DFT results

1. rhombohedral HfScN2 (R-3m), pair: Hf Sc: PET-MAD, in a cluster expansion on structures that the potential relaxed and DFT didn't antisite concentration at 1000 K from a cluster expansion fitted to a machine-learned potential 50 %, ordering energy ΔE_ord (CE trained on ML potential energies) 7 meV atom⁻¹
2. orthorhombic Sn2LiSe3 (Immm), pair: Li Sn: PET-MAD, in a cluster expansion on structures that the potential relaxed and DFT didn't (remark: from a poor fit) antisite concentration at 1000 K from a cluster expansion fitted to a machine-learned potential 66.7 %, ordering energy ΔE_ord (CE trained on ML potential energies) 7 meV atom⁻¹
3. rhombohedral AuPt (R-3m): PET-MAD, in a cluster expansion on structures that the potential relaxed and DFT didn't antisite concentration at 1000 K from a cluster expansion fitted to a machine-learned potential 50 %, ordering energy ΔE_ord (CE trained on ML potential energies) 17 meV atom⁻¹
4. orthorhombic ZrSCl (Pmmn), pair: Cl S: PET-MAD, in a cluster expansion on structures that the potential relaxed and DFT didn't antisite concentration at 1000 K from a cluster expansion fitted to a machine-learned potential 0.0 %, ordering energy ΔE_ord (CE trained on ML potential energies) 221 meV atom⁻¹